Formula & Space group & Case & Method & Magnetic moment per atom [μB/atom] \\
\hline
Ga2NiS4 & C2/m, monoclinic & -4.5% strain along [010], no Poisson relaxation & rVV10 & 0.00 \\